Simulation summary

| Compound | Symmetry | System | Method | Result |
|---|---|---|---|---|
| Cd2FeO6 | - | sheet | PBEsol | mean nearest-neighbor separation 1.925 Å; thickness d from the bottommost to the topmost atom 1.988 Å; cell parameter a 5.472 Å |
| AlO3V | R-3 | biaxially strained by -4.5% in the (0001) plane, cell otherwise fixed | PBEsol | mean nearest-neighbor separation 1.822 Å; shortest V nearest-neighbour distance 1.929 Å; d_max from V to its first coordination shell 1.987 Å |
| Sn5SSe2Te2 | Imm2 | +3% biaxial strain in the (100) plane, other dimensions held | PBEsol | mean nearest-neighbor separation 2.922 Å; shortest S nearest-neighbour distance 2.795 Å; d_max from S to its first coordination shell 3.155 Å |
| CaO6Ru2Sr | Amm2 | +1.6% strain along [001], no Poisson relaxation | PBEsol | mean nearest-neighbor separation 2.075 Å; shortest O nearest-neighbour distance 1.940 Å; d_max from O to its first coordination shell 2.034 Å |